Computed values

Compound; Space group; Method; Result
Ba4InTaO8; Cmmm; DFT (r2SCAN); "band gap pressure coefficient -19.6 meV/GPa; calculated change in band gap per unit volumetric strain 2.17 eV; calculated volume deformation potential of the minimum direct band gap 0.37 eV; K 111 GPa"
TlSc(SO4)2; C2/m; DFT (r2SCAN); splitting of the top two valence bands 0.03 eV
V2CrCoIr2Al2; P-4m2; DFT (r2SCAN); "ratio of absorption cross-section to particle volume for a small sphere suspended in water at wavelengths of 400 to 700 nm 6.8 μm²/μm³; ratio of absorption cross-section to particle volume for a small sphere suspended in water at wavelengths of 700 to 1350 nm 4.0 μm²/μm³"
cubic TiCo10B3; Fm-3m; DFT (r2SCAN); "principal EFG component Vzz at the Ti site 0.00 ×10²¹ V/m²; principal EFG component Vzz at the B site 0.16 ×10²¹ V/m²; quadrupole asymmetry parameter for boron 0.00; magnitude of the B quadrupole coupling constant 0.158 MHz; highest nuclear quadrupole resonance frequency of boron 0.079 MHz"